First-principles data

Q: What does r2SCAN, against HSE06's band edges give for interstitial hydrogen in stannite Cu$_{2}$ZnSiTe$_{4}$?
A: The donor ionization energy ΔE$_{D}$ from the conduction band edge is 0.68 eV, the acceptor ionisation energy (E$_{A}$ − E$_{V}$) is 0.34 eV, the deepest defect energy level (above the VBM or below the CBM, whichever is closer) is 0.34 eV and the ΔE$_{form}$(H_i, q = +1) at the VBM is 1.45 eV.

Task: estimate the r2SCAN, against HSE06's band edges result for interstitial H in Rb3TaO4 in Pnma.
Answer: donor ionization energy ΔE$_{D}$ from the conduction band edge 1.35 eV, acceptor ionisation energy (E$_{A}$ − E$_{V}$) 3.81 eV, deepest defect energy level (above the VBM or below the CBM, whichever is closer) 1.35 eV and H⁺ interstitial formation energy at the top of the valence band (chemical potential from H$_{2}$ gas) -2.28 eV

Task: estimate the r2SCAN, against HSE06's band edges result for interstitial hydrogen in ordered In$_{0.25}$Al$_{0.75}$Sb in P-43m, cubic.
Answer: donor ionization energy ΔE$_{D}$ from the conduction band edge 0.90 eV, deepest defect energy level (above the VBM or below the CBM, whichever is closer) 0.60 eV, acceptor ionisation energy (E$_{A}$ − E$_{V}$) 0.60 eV and ΔE$_{form}$(H_i, q = +1) at the VBM 1.33 eV

Q: What does r2SCAN, against HSE06's band edges give for interstitial gold in ordered Ga$_{0.5}$Al$_{1.5}$O$_{3}$ in Pna2$_{1}$, orthorhombic?
A: The donor ionization energy ΔE$_{D}$ from the conduction band edge is 1.30 eV, the deepest defect energy level (above the VBM or below the CBM, whichever is closer) is 2.15 eV and the acceptor ionisation energy (E$_{A}$ − E$_{V}$) is 4.60 eV.

Task: estimate the r2SCAN, against HSE06's band edges result for a carbon-on-nitrogen substitution in LiAl$_{2}$VN$_{4}$ in I-42m, tetragonal.
Answer: donor ionization energy ΔE$_{D}$ from the conduction band edge 2.77 eV, acceptor ionisation energy (E$_{A}$ − E$_{V}$) 1.95 eV, deepest defect energy level (above the VBM or below the CBM, whichever is closer) 1.64 eV and classical capture barrier 0.92 eV

Task: estimate the r2SCAN, against HSE06's band edges result for a sodium-on-magnesium substitution in Mg$_{17}$AlTe$_{18}$ in P2/m, monoclinic.
Answer: donor ionization energy ΔE$_{D}$ from the conduction band edge 1.02 eV, acceptor ionisation energy (E$_{A}$ − E$_{V}$) 1.78 eV and deepest defect energy level (above the VBM or below the CBM, whichever is closer) 1.02 eV

Q: What does r2SCAN+rVV10, against HSE06's band edges give for a palladium-on-silver substitution in Li$_{5}$Ag$_{3}$Sn$_{4}$O$_{12}$ in C2/m, monoclinic?
A: The donor ionization energy ΔE$_{D}$ from the conduction band edge is 1.92 eV, the acceptor ionisation energy (E$_{A}$ − E$_{V}$) is 1.94 eV, the deepest defect energy level (above the VBM or below the CBM, whichever is closer) is 0.93 eV, the photon energy at the acceptor emission maximum is 1.57 eV and the classical capture barrier is 1.79 eV.

Task: estimate the r2SCAN, against HSE06's band edges result for interstitial H in chalcopyrite CuBSe2 in I-42d.
Answer: donor ionization energy ΔE$_{D}$ from the conduction band edge 1.86 eV, acceptor ionisation energy (E$_{A}$ − E$_{V}$) 0.53 eV, deepest defect energy level (above the VBM or below the CBM, whichever is closer) 0.53 eV and ΔE$_{form}$(H_i, q = +1) at the VBM 1.53 eV

Task: estimate the r2SCAN, against HSE06's band edges result for interstitial Cl in CdSiN2 in Pna21.
Answer: donor ionization energy ΔE$_{D}$ from the conduction band edge 0.75 eV, acceptor ionisation energy (E$_{A}$ − E$_{V}$) 2.16 eV and deepest defect energy level (above the VBM or below the CBM, whichever is closer) 0.75 eV

Task: estimate the r2SCAN+rVV10, against HSE06's band edges result for a cesium-on-barium substitution in Ba$_{2}$CaH$_{6}$ in Pnma, orthorhombic.
Answer: donor ionization energy ΔE$_{D}$ from the conduction band edge 1.75 eV, acceptor ionisation energy (E$_{A}$ − E$_{V}$) 1.80 eV and deepest defect energy level (above the VBM or below the CBM, whichever is closer) 1.75 eV

Q: What does r2SCAN, against HSE06's band edges give for interstitial hydrogen in AgCuZnSiTe$_{4}$ in I-4, tetragonal?
A: The donor ionization energy ΔE$_{D}$ from the conduction band edge is 0.60 eV, the acceptor ionisation energy (E$_{A}$ − E$_{V}$) is 0.34 eV, the deepest defect energy level (above the VBM or below the CBM, whichever is closer) is 0.34 eV and the ΔE$_{form}$(H_i, q = +1) at the VBM is 1.40 eV.

Task: estimate the r2SCAN+rVV10, against HSE06's band edges result for a tellurium vacancy in Sr$_{4}$GeTe$_{2}$ in I-42d, tetragonal.
Answer: donor ionization energy ΔE$_{D}$ from the conduction band edge 0.96 eV and deepest defect energy level (above the VBM or below the CBM, whichever is closer) 0.59 eV

Q: What does r2SCAN, against HSE06's band edges give for interstitial hydrogen in indium monoiodide in Cmcm, orthorhombic?
A: The donor ionization energy ΔE$_{D}$ from the conduction band edge is 0.67 eV, the acceptor ionisation energy (E$_{A}$ − E$_{V}$) is 1.03 eV, the deepest defect energy level (above the VBM or below the CBM, whichever is closer) is 0.67 eV and the ΔE$_{form}$(H_i, q = +1) at the VBM is 0.79 eV.

Q: What does r2SCAN, against HSE06's band edges give for interstitial hydrogen in sanbornite (barium disilicate)?
A: The donor ionization energy ΔE$_{D}$ from the conduction band edge is 2.22 eV, the acceptor ionisation energy (E$_{A}$ − E$_{V}$) is 4.39 eV, the deepest defect energy level (above the VBM or below the CBM, whichever is closer) is 2.22 eV and the H⁺ interstitial formation energy at the top of the valence band (chemical potential from H$_{2}$ gas) is -2.24 eV.

Q: What does r2SCAN, against HSE06's band edges give for interstitial sodium in wurtzite beryllium monoxide?
A: The donor ionization energy ΔE$_{D}$ from the conduction band edge is 1.76 eV, the acceptor ionisation energy (E$_{A}$ − E$_{V}$) is 7.82 eV and the deepest defect energy level (above the VBM or below the CBM, whichever is closer) is 1.76 eV.

Q: What does r2SCAN, against HSE06's band edges give for interstitial hydrogen in Ca$_{2}$Y$_{2}$O$_{5}$ in Cmcm, orthorhombic?
A: The donor ionization energy ΔE$_{D}$ from the conduction band edge is 1.09 eV, the acceptor ionisation energy (E$_{A}$ − E$_{V}$) is 3.97 eV, the deepest defect energy level (above the VBM or below the CBM, whichever is closer) is 1.09 eV and the H⁺ interstitial formation energy at the top of the valence band (chemical potential from H$_{2}$ gas) is -2.28 eV.

Task: estimate the r2SCAN+rVV10, against HSE06's band edges result for interstitial hydrogen in B1 magnesium selenide.
Answer: donor ionization energy ΔE$_{D}$ from the conduction band edge 0.74 eV, deepest defect energy level (above the VBM or below the CBM, whichever is closer) 0.74 eV and ΔE$_{form}$(H_i, q = +1) at the VBM 0.71 eV

Task: estimate the r2SCAN, against HSE06's band edges result for a phosphorus-on-sulfur substitution in Cs$_{2}$PdSi$_{5}$Se$_{4}$S$_{8}$ in I4/mcm, tetragonal.
Answer: donor ionization energy ΔE$_{D}$ from the conduction band edge 2.88 eV, acceptor ionisation energy (E$_{A}$ − E$_{V}$) 1.30 eV, deepest defect energy level (above the VBM or below the CBM, whichever is closer) 1.30 eV and classical capture barrier 1.40 eV

Task: estimate the r2SCAN, against HSE06's band edges result for interstitial hydrogen in Li$_{2}$Ga$_{2}$TiGeO$_{8}$ in P222$_{1}$, orthorhombic.
Answer: donor ionization energy ΔE$_{D}$ from the conduction band edge 1.00 eV, deepest defect energy level (above the VBM or below the CBM, whichever is closer) 1.00 eV and H⁺ interstitial formation energy at the top of the valence band (chemical potential from H$_{2}$ gas) -2.13 eV

Task: estimate the r2SCAN+rVV10, against HSE06's band edges result for interstitial hydrogen in germanium(II) iodide in P6$_{3}$/m, hexagonal.
Answer: donor ionization energy ΔE$_{D}$ from the conduction band edge 0.81 eV, acceptor ionisation energy (E$_{A}$ − E$_{V}$) 0.39 eV and deepest defect energy level (above the VBM or below the CBM, whichever is closer) 0.39 eV

Task: estimate the a hydrogen-like model (on r2SCAN's band mass) result for interstitial hydrogen in Ca$_{5}$La$_{2}$Ti$_{8}$O$_{24}$ in Pm, monoclinic (remark: a hydrogen-like estimate).
Answer: donor ionization energy ΔE$_{D}$ from the conduction band edge 0.00 eV and deepest defect energy level (above the VBM or below the CBM, whichever is closer) 0.00 eV

Task: estimate the r2SCAN+rVV10, against HSE06's band edges result for C on N's site in HfZrN2Cl2 in R3m.
Answer: donor ionization energy ΔE$_{D}$ from the conduction band edge 1.71 eV, acceptor ionisation energy (E$_{A}$ − E$_{V}$) 1.20 eV, deepest defect energy level (above the VBM or below the CBM, whichever is closer) 1.20 eV, photon energy at the acceptor emission maximum 1.34 eV and classical capture barrier 0.88 eV

Task: estimate the r2SCAN, against HSE06's band edges result for a zinc-on-gallium substitution in InGaS$_{3}$ in P6$_{1}$, hexagonal.
Answer: donor ionization energy ΔE$_{D}$ from the conduction band edge 2.24 eV, deepest defect energy level (above the VBM or below the CBM, whichever is closer) 0.92 eV and acceptor transition level of the dopant relative to the valence-band maximum 0.92 eV

Q: What does r2SCAN, against HSE06's band edges give for interstitial hydrogen in LaCu$_{3}$S$_{3}$ in Pnma, orthorhombic?
A: The donor ionization energy ΔE$_{D}$ from the conduction band edge is 1.22 eV, the acceptor ionisation energy (E$_{A}$ − E$_{V}$) is 0.61 eV, the deepest defect energy level (above the VBM or below the CBM, whichever is closer) is 0.61 eV and the ΔE$_{form}$(H_i, q = +1) at the VBM is 1.18 eV.

Task: estimate the r2SCAN, against HSE06's band edges result for interstitial hydrogen in ordered Ge$_{0.5}$Si$_{0.5}$S$_{2}$ in I-4, tetragonal.
Answer: donor ionization energy ΔE$_{D}$ from the conduction band edge 1.20 eV, deepest defect energy level (above the VBM or below the CBM, whichever is closer) 1.20 eV, acceptor ionisation energy (E$_{A}$ − E$_{V}$) 2.39 eV and ΔE$_{form}$(H_i, q = +1) at the VBM -0.50 eV

Q: What does r2SCAN+rVV10, against HSE06's band edges give for interstitial hydrogen in Al$_{3}$SbTe$_{2}$ in P3m1, trigonal?
A: The donor ionization energy ΔE$_{D}$ from the conduction band edge is 0.76 eV, the acceptor ionisation energy (E$_{A}$ − E$_{V}$) is 0.52 eV, the deepest defect energy level (above the VBM or below the CBM, whichever is closer) is 0.52 eV and the ΔE$_{form}$(H_i, q = +1) at the VBM is 0.44 eV.

Task: estimate the r2SCAN, against HSE06's band edges result for an antimony-on-sulfur substitution in CaZnS$_{2}$ in P6$_{3}$mc, hexagonal.
Answer: donor ionization energy ΔE$_{D}$ from the conduction band edge 1.93 eV and ionisation energy E$_{A}$ of the antimony acceptor measured from the valence-band edge 1.45 eV

Task: estimate the r2SCAN+rVV10, against HSE06's band edges result for interstitial hydrogen in cinnabar-type mercury(II) selenide.
Answer: donor ionization energy ΔE$_{D}$ from the conduction band edge 0.11 eV, acceptor ionisation energy (E$_{A}$ − E$_{V}$) 1.31 eV, deepest defect energy level (above the VBM or below the CBM, whichever is closer) 0.11 eV and ΔE$_{form}$(H_i, q = +1) at the VBM 0.49 eV

Q: What does r2SCAN+rVV10, against HSE06's band edges give for interstitial H in Be3AlAsTe3 in P3m1?
A: The donor ionization energy ΔE$_{D}$ from the conduction band edge is 1.73 eV, the acceptor ionisation energy (E$_{A}$ − E$_{V}$) is 0.75 eV, the deepest defect energy level (above the VBM or below the CBM, whichever is closer) is 0.75 eV and the ΔE$_{form}$(H_i, q = +1) at the VBM is 1.13 eV.

Task: estimate the r2SCAN, against HSE06's band edges result for interstitial hydrogen in Ba$_{2}$P$_{7}$Br in P2$_{1}$/m, monoclinic.
Answer: donor ionization energy ΔE$_{D}$ from the conduction band edge 1.03 eV, acceptor ionisation energy (E$_{A}$ − E$_{V}$) 1.29 eV and deepest defect energy level (above the VBM or below the CBM, whichever is closer) 1.03 eV

Q: What does r2SCAN, against HSE06's band edges give for a carbon-on-nitrogen substitution in Zn$_{2}$SnGeN$_{4}$ in Pmn2$_{1}$, orthorhombic?
A: The donor ionization energy ΔE$_{D}$ from the conduction band edge is 1.63 eV, the deepest defect energy level (above the VBM or below the CBM, whichever is closer) is 0.57 eV and the acceptor transition level of the dopant relative to the valence-band maximum is 1.36 eV.

Task: estimate the r2SCAN, against HSE06's band edges result for interstitial hydrogen in Cu$_{4}$Si$_{4}$As$_{4}$SeS$_{3}$ in Pm, monoclinic.
Answer: donor ionization energy ΔE$_{D}$ from the conduction band edge 0.83 eV, deepest defect energy level (above the VBM or below the CBM, whichever is closer) 0.32 eV, acceptor ionisation energy (E$_{A}$ − E$_{V}$) 0.32 eV and ΔE$_{form}$(H_i, q = +1) at the VBM 1.50 eV